Simulation summary

The Ag_Zr defect in monoclinic ZrO₂ (charge 0, spin 1/2, about C1 symmetry, nucleus: Ag with 4 O at 1.94 to 2.01 Å, part of the defect, 3.02 Å from the atom with the most spin) was studied in HSE06 (remark: a lower, rearranged state exists), where its net spin within the atom's Voronoi cell equals 0.003 electrons and its integrated d spin density inside the atomic PAW sphere equals 0.004 electrons. A nearest-neighbor Mg_Si–Ge_Si pair in α-quartz SiO₂ (lowest-energy structure taken separately for each charge) was studied in HSE06 (remark: the supercell may bias an open shell's anisotropy; not checked against measurements), where its lowest principal value of the elastic dipole tensor for q = -1, EF = E_VBM (positive = expansive) equals -0.9 eV, its middle eigenvalue of the elastic dipole tensor, charge state -1, EF at the valence band maximum (positive for lattice expansion) equals 2.0 eV and its largest eigenvalue of the defect force-dipole tensor at charge -1, with the Fermi level at the valence band edge (positive when the defect expands the lattice) equals 7.9 eV. The reaction Mg* + 2 Cl* + 2 Hacnac(g) → Mg vacancy + Mg(acnac)2(g) + 2 HCl(g) (acnac = 4-iminopent-2-en-2-olate) at a top Mg atom (originally bonded to 5 Cl) on MgCl₂ (10-14) (1.56 nm² slab cell) was studied in RPBE//r2SCAN+rVV10 (remark: r2SCAN+rVV10 missed its lab check on which materials etch), where its energy change of the overall reaction per etched atom equals 1.74 eV. the reaction MoCp2Cl2* + BH2* → MoCp2Cl* + BH2Cl* on Mo(110) was studied in r2SCAN+rVV10//rev-vdW-DF2 (remark: the same calculation in rev-vdW-DF2 missed its lab check; further bonds break past the saddle), where its Ea relative to separately adsorbed reactants equals 1.11 eV.